Simulation summary

We ran B3LYP+SOC on Cs2I2KNaO in Immm ((001) plane strained biaxially by +1.2%) and found that its computed bandgap is 3.09 eV. We ran DFT-r2SCAN on Ag2FrRbTe2 in P-3m1 (remark: without LO-TO splitting) and found that its highest-frequency Γ mode without LO–TO splitting is 128 cm^-1. When AuNTaZr2 in P4/mmm is calculated with WC, the computed bandgap is 0.00 eV. We ran rVV10 on Na2ZrCl6 (sodium hexachlorozirconate) in R-3 and found that its ΔEf is -2.04 eV/atom. Experiment gives Na2ZrCl6 (P-3m1) a formation enthalpy of -1835 kJ/mol (298 K).